## Zn6S5Se(100) slab (C2, #5), 11.5 Å film
LDA results
ionization potential (IP): 6.0 eV

## ScPdGa (P-6m2)
r2SCAN results
E_f: -0.9 eV per atom

## Mn3C2(0001) slab (R-3c, #167), 6.6 Å film
r2SCAN results
net magnetic moment μ: 1.5 μ_B/atom

## CuPt5W4 (P4/mmm, #123)
PBEsol results
incompressibility: 295 GPa

## Ni2VSi3 (R3m, #160), neutral Si antisite on the Ni site (next to 5 Si and 3 V), 24-atom cell, from the pure elements
OFR2 results
remark: doubtful: it includes the strain energy of another functional's geometry
formation energy E_f: 2.0 eV

## GeS, neutral Ge vacancy in a sheet, 32-atom cell, Ge-rich
HSE06 results
formation energy E_f: 2.0 eV

## Ru3Nb2Y (P4/mmm, #123)
r2SCAN results
E_f: -0.3 eV per atom

## In2CuAgS4 (I-42m, #121)
PET-OMat-S (machine-learned potential) results
isotropic shear modulus μ (Hill approximation): 19.16 GPa
isotropic Young's modulus in the Voigt–Reuss–Hill (VRH) scheme: 51.88 GPa
elastic constant C11: 74.41 GPa
elastic constant C12: 54.29 GPa
elastic constant C13: 50.40 GPa
elastic constant C33: 72.94 GPa

## HgGeS (P3m1, #156)
HSE06 results
computed band-gap energy: 1.3 eV

## ordered FrZn0.5Cd0.5Sb0.75As0.25 (Imm2, #44)
PET-MAD-S 1.6 (machine-learned potential) results
E_f: -0.4 eV per atom

## TaSr2BaN3 (Amm2, #38)
SCAN0 results
remark: doubtful: it includes the strain energy of another functional's geometry
mixing energy relative to Sr3TaN3 and Ba3TaN3 in the Cmcm structure: 24.64 meV per atom

## Ir2Ca3B(100) slab (C2/c, #15), 9.0 Å film
r2SCAN results
mean nearest-neighbor separation: 2.286 Å
geometric slab thickness excluding atomic radii: 7.700 Å
shortest interatomic distance: 1.892 Å